Computed values

layered perovskite Rb₂MgF₄ / TDDFT on the F centre (PBE0, in an embedded cluster) / mean energy of the F centre's absorption band by TDDFT: 3.45 eV / photon energy of the lowest part of the F centre's band by TDDFT: 3.39 eV / splitting of the F centre's band by TDDFT: 0.17 eV
cubic Na₂S / TDDFT on the F centre (PBE0, in an embedded cluster) / mean energy of the F centre's absorption band by TDDFT: 2.53 eV / photon energy of the lowest part of the F centre's band by TDDFT: 2.53 eV / splitting of the F centre's band by TDDFT: 0.00 eV